First-principles data

gaseous IrCl3(OH) (name: trichloro(hydroxo)iridium) was studied in B2GP-PLYP-D3(BJ)//ωB97X-D3(BJ) (remark: not checked against measurements), where its vertical IP equals 10.75 eV, its adiabatic ionization energy (AIE) equals 9.12 eV, its vertical first electron affinity equals 3.99 eV, its EA_adiab equals 4.16 eV and its anion VDE equals 4.32 eV.
gaseous CF2=CH (name: 2,2-difluorovinyl radical) was studied in PBE0-D3(BJ)//ωB97X-D3(BJ) (remark: not checked against measurements), where its vertical IP equals 10.58 eV, its vertical first electron affinity equals 1.14 eV and its anion VDE equals 2.43 eV.